Calculated properties

Q: What does r2SCAN+rVV10 give for Rb₂LiPSe₄ in Fddd?
A: The electron m* (∥ a) is 1.9 m_e, the c-axis electron effective mass is 2.1 m_e and the electron effective mass m_e* along the b direction is 3.8 m_e.

Task: estimate the HSE06 result for CuAlS2 in P-4m2.
Answer: computed band-gap energy 2.76 eV
Experiment gives CuAlS2 (chalcopyrite, I-42d) a band gap of 3.5 eV (direct).

Task: estimate the r2SCAN result for LiCa₂CoN₂ in P4₂/mnm.
Answer: electron band mass 1.30 m_e

Q: What does r2SCAN give for MgCuZn in P4̄m2?
A: The first-neighbor distance r(Cu–Cu) is 2.48 Å, the minimum Cu–Zn interatomic distance is 2.49 Å, the minimum Mg–Cu interatomic distance is 2.82 Å and the minimum Mg–Zn interatomic distance is 2.90 Å.

Task: estimate the r2SCAN result for LaFeGe3 in I4mm.
Answer: logarithmic derivative of the magnetic moment with respect to volume 2.48 and bulk modulus under hydrostatic loading 85.6 GPa

Task: estimate the r2SCAN result for CaPt₅Sn₂ in Immm.
Answer: hyperbolic bandwidth 0.00 eV and avg. Im ε_inter for λ from 800 to 2500 nm 40

Q: What does r2SCAN give for Nb₄Co₂N in Fd3̄m?
A: The μ_Co is 1.41 μ_B.

Task: estimate the r2SCAN result for YHTe in P-6m2.
Answer: hull distance 0.0 meV atom⁻¹, E_coh per atom 4.25 eV/atom, mass per unit volume 6.14 g cm⁻³ and SOC-corrected formation energy -1.334 eV/atom

Q: What does HSE06 give for Ba₆ZnMn₂Cl₆F₁₂ in P3̄?
A: The size of the largest magnetic moment inside any manganese atomic sphere is 4.28 μ_B.

Q: What does r2SCAN give for Ca₄SiAs in P4/mmm?
A: The density of states at the Fermi energy is 0.42 per eV per atom.

Task: estimate the r2SCAN result for La₂NiRh in Fm3̄m.
Answer: reflectance at 450 nm 49 %, reflectance at 550 nm 56 %, reflectance at 633 nm 55 % and reflectance at 650 nm 56 %

Task: estimate the r2SCAN+U shifted to the HSE06 gap result for Bi2CuMnO6 in C2.
Answer: refractive index at 589 nm nearly normal to the bc plane 2.79, refractive index at 589 nm for light polarized along b 2.98 and refractive index n for 589 nm light polarised at 8° to the c axis 3.11